A Ga atom (neighbours O at 1.81, 1.85 and 1.86 Å; H at 1.80 Å; nearest metal Zn at 2.86 Å; 1.65 Å from the defect) at an O vacancy holding one H (charge 0; as H on metal; the missing O was bonded to 2 Ga and 1 Zn; nearest metals Ga at 1.7 Å, Ga at 1.9 Å, Zn at 2.3 Å, Zn at 3.0 Å and Zn at 3.3 Å) in amorphous Ga-Zn oxide (Ga:Zn = 1:1) was studied in HSE06 on r2SCAN geometries (remark: not checked against measurements; a learned potential made the glass; it may ionize in a larger cell; this method's Ga and In couplings were 30 to 70% too small in two measured radicals; the isotropic part lacks core polarization; this form is never the stable one in HSE06), where its ⁶⁹Ga Fermi-contact hyperfine constant equals 992 MHz, its principal ⁶⁹Ga hyperfine coupling constant of smallest magnitude equals 952 MHz, its principal ⁶⁹Ga hyperfine coupling constant of intermediate magnitude equals 953 MHz and its largest-magnitude ⁶⁹Ga A-tensor principal component equals 1070 MHz. Within LAK on r2SCAN geometries, a Ga atom (neighbours O at 1.88, 1.93 and 1.97 Å; H at 1.84 Å; nearest metal Ga at 2.93 Å; 1.84 Å from the defect) with the most spin in its sphere at an O vacancy with one H 3.0 Å away (charge 0; as H on metal; the missing O was bonded to 2 Ga and 2 Zn; the metals nearest to the vacant site are Ga at 1.9 Å, Zn at 2.1 Å, Ga at 2.1 Å, Zn at 3.2 Å and Ga at 3.2 Å) in amorphous oxide of Ga and Zn in the atomic ratio 2:1 (remark: not checked against measurements; a learned potential made the glass; the isotropic part lacks core polarization; this form is never the stable one in HSE06) is found to have a ⁶⁹Ga Fermi-contact hyperfine constant of 2391 MHz, a principal ⁶⁹Ga hyperfine coupling constant of smallest magnitude of 2318 MHz, a principal ⁶⁹Ga hyperfine coupling constant of intermediate magnitude of 2323 MHz and a largest-magnitude ⁶⁹Ga A-tensor principal component of 2531 MHz. A Ga atom (neighbours O at 1.82, 1.88 and 1.88 Å; nearest metal Zn at 2.74 Å; 1.73 Å from the defect) with the most spin in its sphere at an O vacancy holding one H (charge 0; as H on metal; the missing O was bonded to 1 Ga and 2 Zn; nearest metals Zn at 1.2 Å, Ga at 1.7 Å, Zn at 2.5 Å, Zn at 3.3 Å and Ga at 3.4 Å) in amorphous oxide of Ga and Zn in the atomic ratio 1:2 was studied in r2SCAN meta-GGA (remark: not checked against measurements; a learned potential made the glass; it may ionize in a larger cell; this method's Ga and In couplings were 30 to 70% too small in two measured radicals; the isotropic part lacks core polarization; this form is never the stable one in HSE06), where its ⁶⁹Ga Fermi-contact hyperfine constant equals 1812 MHz, its principal ⁶⁹Ga hyperfine coupling constant of smallest magnitude equals 1752 MHz, its principal ⁶⁹Ga hyperfine coupling constant of intermediate magnitude equals 1755 MHz and its largest-magnitude ⁶⁹Ga A-tensor principal component equals 1928 MHz. Within r2SCAN meta-GGA, a Ga atom (neighbours O at 1.81, 1.85 and 1.92 Å; nearest metal Zn at 3.00 Å; 2.37 Å from the defect) with the most spin in its sphere at an O vacancy holding one H (charge 0; as H on metal; the missing O was bonded to 1 In and 2 Ga; nearest metals Ga at 1.7 Å, In at 2.2 Å, Ga at 2.4 Å, Ga at 3.4 Å and Ga at 3.8 Å) in amorphous InGaZnO_x (In/Ga/Zn molar ratio 2/3/1) (remark: not checked against measurements; a learned potential made the glass; this method's Ga and In couplings were 30 to 70% too small in two measured radicals; the isotropic part lacks core polarization; this form is never the stable one in HSE06) is found to have a ⁶⁹Ga Fermi-contact hyperfine constant of 1701 MHz, a principal ⁶⁹Ga hyperfine coupling constant of smallest magnitude of 1635 MHz, a principal ⁶⁹Ga hyperfine coupling constant of intermediate magnitude of 1637 MHz and a largest-magnitude ⁶⁹Ga A-tensor principal component of 1831 MHz.